First-principles data

Formula, Symmetry, System, Functional, Remark, Result
Mg-Ti co-doped wurtzite AlN with 16.7% Mg and 16.7% Ti on the cation sites, -, "(0001) film biaxially strained by +1%, one Al32Mg8Ti8N48 SQS, P reversal in 48 f.u., lowest path found, path unconstrained", r2SCAN+rVV10, not checked against measurements, "transition-state energy for polarization switching, relative to the initial polar state 65.0 meV per formula unit"
amorphous Ga-Zn oxide (Ga:Zn = 5:1), -, "Zn atom (bonded to 4 O; 3.02 Å from the defect) at interstitial H (charge -1; as H on metal; nearest metals Ga at 1.6 Å, Ga at 2.3 Å, Ga at 2.8 Å, Ga at 2.9 Å and Zn at 3.0 Å)", HSE06 on r2SCAN geometries, "such values missed their lab check; a learned potential made the glass; usually not the lowest form at this charge; the sign means little, as η is near 1", ⁶⁷Zn quadrupole coupling constant (C_Q) 11.6 MHz
amorphous ternary oxide containing indium and zinc in a mole ratio of 1 to 2, -, "O atom (neighbours Zn at 1.83 Å (which has 4 O), Zn at 1.89 Å (4 O), Zn at 1.95 Å (4 O), Zn at 2.13 Å (5 O)), quenched sample no. 6, free of defects, convolved with a 1 eV broadening function, energies calibrated on the observed peak of ZnO", LAK with a full core hole on r2SCAN geometries, such values missed their lab check; a learned potential made the glass, oxygen K-edge XAS onset (0.25 Mb cross-section threshold) 532.02 eV; centroid energy of the O K-edge absorption spectrum between 528 and 548 eV 538.75 eV; location of the 1st of 4 maxima in the O K-edge absorption cross-section 534.8 eV; hν at the 2nd of 4 O K-edge absorption maxima 536.9 eV; O K-edge photoabsorption peak location (no. 3 of 4) 542.8 eV; O K-edge XANES peak energy (peak 4 of 4) 545.5 eV
trigonal divanadium nitride, "P-31m, trigonal", Sn_{i} migration, PBEsol on r2SCAN geometries, not checked against measurements, E_m in the (001) plane 2.36 eV; upper bound on the migration barrier for three-dimensional diffusion 3.30 eV; dissolution energy of Sn at the rate-limiting saddle point (reference: bulk tin) 9.72 eV
cubic rhodium, "Fm-3m, cubic", "free-standing 3.08 nm thick (111) film, 14 atomic planes, ordered array of 8 H adatoms per nm² on the upper surface", RPBE on rescaled r2SCAN geometries, this method missed its lab check on elements' work functions, "electron work function W, mean of the top and bottom sides 5.02 eV"
Ta substituted for a single top-layer Ti atom at the Si/Ti-terminated (131) face of C54-structured TiSi2, -, "crystal axes a, b, c in order of increasing length", r2SCAN+rVV10 on rescaled rev-vdW-DF2 geometries, the same calculation in rev-vdW-DF2 missed its lab check on pure metals, "substitutional energy of Ta at the Ti site (μ_Ta and μ_Ti from the pure solids) 0.85 eV; solute segregation energy (zero at the corresponding site 4.6 Å deep, negative where this site is more stable) 0.68 eV"
diamond-cubic germanium, "Fd-3m, cubic", "substitutional yttrium dopant (Y_{Ge}), at the measured lattice, charge 0, spin 1/2, about C3v symmetry, nucleus: Ge with 4 Ge at 2.43 to 2.61 Å and 1 Y at 2.92 Å, 5.68 Å from the atom with the most spin, mean of 3 alike", DD-PBE0 on HSE06 geometries, this charge is never the stable one; probably depends on the cell's size; sensitive to the k-mesh, net unpaired spin inside the atomic Voronoi polyhedron 0.030 electrons
wurtzite GaN, P63mc, "O on N's site next to a vacancy of Ga, net spin 1 μB at charge +1 and 2 μB at charge 0", HSE06, the spin is unsure; may be a broken-symmetry spin state; such energies were too low in their lab check, "vertical emission energy for radiative capture of an electron by the defect in charge state +1 1.89 eV; E_abs for electron photoemission to the conduction band from q = 0 (vertical) 2.97 eV; photon energy of vertical emission on hole capture at charge 0, if radiative 0.24 eV; vertical excitation energy from the VBM to the defect level, initial charge state +1 1.32 eV"
a-InGaZnO (In:Ga:Zn = 3:1:2), -, "O atom (bonded to 2 In and 2 Zn; 3.87 Å from the defect) at interstitial H (charge +1; as a hydroxyl; nearest metals In at 2.4 Å, In at 2.4 Å, Ga at 2.4 Å, Zn at 2.6 Å and Zn at 3.2 Å)", LAK on r2SCAN geometries, "such values missed their lab check; a learned potential made the glass; the sign means little, as η is near 1", NQCC C_Q for ¹⁷O 2.10 MHz
amorphous ternary oxide containing indium and gallium in a mole ratio of 1 to 1, -, "Ga atom (bonded to 5 O; 3.43 Å from the defect) at interstitial H (charge -1; as a hydroxyl; nearest metals Ga at 2.4 Å, In at 2.5 Å, In at 2.6 Å, Ga at 3.1 Å and In at 3.2 Å)", HSE06 on r2SCAN geometries, "such values missed their lab check; a learned potential made the glass; metals trap two of the electrons, and in HSE06 such forms are almost never as stable as charge +1; includes a lasting rearrangement of the glass", C_Q (e²qQ/h) of ⁷¹Ga 7.8 MHz
AlH(CH3) adsorbed on Al-terminated γ-TiAl(110) precovered with 17.5 F per nm², -, 1.37 nm² cell, rev-vdW-DF2, this method missed its lab check on clean surfaces; the surface itself rearranges; the layer rearranges into a lower form than its reference; the search may have missed a lower arrangement of the layer; may include a further rebuilding of the surface, reaction energy for formation from Al(s) and CH4(g) 0.08 eV
hexagonal niobium nitride, "P-6m2, hexagonal", platinum at the niobium position (Pt_{Nb}), RPBE on r2SCAN geometries, not checked against measurements, solution energy of Pt relative to bulk Pt and bulk Nb 4.32 eV